With r2SCAN, we obtain for Zr3BSe3 (P2_1/m, No. 11) a K0 of 76 GPa.
When Cu2Mn3O8 (C2/m) is measured, the density is 5.23 g/cm³ (monoclinic, single crystal, directly measured density, not X-ray). With r2SCAN+U, we obtain for Cu2Mn3O8 (C2/m, No. 12) a mass per unit volume of 5.31 g/cm³ and an E_hull (compound itself excluded from the hull) of 5 meV/atom.
With r2SCAN, we obtain for CaIr4Zn8 (I4/mmm) an elastic shear modulus of 62 GPa and a Young's modulus (Y) of 161 GPa.
With r2SCAN+rVV10, we obtain for Sc5Te2 (Cmcm, No. 63) a formation energy from the elements of -0.8 eV per atom.